Calculated properties

the gas-phase reaction SiMe3(SiH3) → SiMe3 + SiH3 by PBE0-D3(BJ) -> Si-Si distance to the leaving ligand in the reactant 2.347 Å, sum of Wiberg-Mayer bond orders to the leaving ligand 0.94, relaxed force constant of the breaking bond 164 N/m, vertical electronic dissociation energy (unrelaxed fragments) 328 kJ/mol
gas-phase reaction Si(SiMe3)(OMe)3 → Si(OMe)3 + SiMe3 by PBE0-D3(BJ) -> Si-Si distance to the leaving ligand in the reactant 2.343 Å, sum of Wiberg-Mayer bond orders to the leaving ligand 0.85, relaxed force constant of the breaking bond 170 N/m, net charge on the dissociating ligand in the undissociated reactant from Bader analysis 0.48 e, vertical electronic dissociation energy (unrelaxed fragments) 339 kJ/mol